## TiTaC [P3m1]
PBEsol results
lowest optical phonon at the zone centre (negative if imaginary): 168.8 cm⁻¹

## Na₂NiH₄ [I4/mmm, tetragonal]
r2SCAN results
density of states within about 0.4 eV of the Fermi level: 0.149 states/eV per atom

## ScGaAl2O6 [P-3m1], (10-10) surface, 5.4 Å film
r2SCAN results
mean distance to the nearest neighbour: 1.849 Å
distance between the film's outermost nuclei: 4.710 Å
shortest distance between two atoms: 1.714 Å

## Ag₂AlGaSe₄ [Pc, monoclinic]
LDA results
calculated band gap: 0.71 eV

## TaH2 [Fm-3m], (111) surface, 5.2 Å film
r2SCAN results
density of states within about 0.2 eV of the Fermi level: 0.528 states/eV per atom

## YLuSi₂ [Pm, monoclinic]
BLYP results
remark: doubtful: it includes the strain energy of another functional's geometry
energy of mixing from YSi and LuSi in the Cmcm structure: 6.360 meV/atom

## CsBiSTe [R3m, rhombohedral]
r²SCAN+D4 results
volume: 35.3 Å³ per atom

## In₆Al₅GeP₁₀Sb₂ [Cm, monoclinic], dopants far apart
HSE06 results
density of states within about 0.4 eV of the Fermi level: 0.097 states/eV per atom

## CsNaPtAs₂ [C2/c, monoclinic], neutral vacant Na site, 30-atom simulation cell
HSE06 results
calculated widest gap near the Fermi level: 1.398 eV
calculated gap between filled and empty levels: 0.000 eV

## Sn4SiGe3 [Pm], neutral Sn vacancy (site 8 of 8), 32-atom cell
vdW-DF2 results
calculated gap between filled and empty levels: 0.000 eV

## HfTe₅ (hafnium pentatelluride) [Cmcm, orthorhombic], Hf-site W, on 1 of 6 sublattice sites
r²SCAN+rVV10 results
substitution energy: 3.82 eV

## Ba₃ZrTa₂O₉ [P4/mmm, tetragonal]
HSE06 results
density of states within about 0.4 eV of the Fermi level: 0.161 states/eV per atom